Computed values

Compound	Space group	Case	Functional	net magnetization [μB/atom]	observed
Tl2VCS	P-6m2	-	DFT-PBEsol	0.16	-
MnPTe3	C2/m	(001) plane strained biaxially by -3%	DFT (LDA)	0.00	-
SrLaFe2O6	P4/mmm	+1% uniaxial strain along [001]	DFT-PBEsol	0.63	-
LaFeTi2O6	I-42m	-	PBE+U	0.38	-
NbCr2ZrP4	Pm	external pressure of 6 GPa	DFT-PBEsol	0.53	-
FeCoMnNi	Pmmm	-	DFT-PBEsol	1.04	FeCoMnNi (fcc, Fm-3m): saturation moment per atom = 0.19 μB (as-cast, not at 0 K)
Li2CuW2O8	P-1	uniaxial [100] strain of +3%	DFT-PBE	0.08	-
Li4TiNi3O8	C2/m	-	PBE+U	0.25	-
Ti7Cu3Al4	P4mm	-	DFT (LDA)	0.00	-
Cu2NiS3	P-6m2	lattice parameters set to Cu2NiSe3 values	DFT (r2SCAN)	0.23	-
NaTi4Ni3O12	Im-3	-	PBE+U	0.25	-
VHf2NbO8	Cmm2	-	WC	0.17	-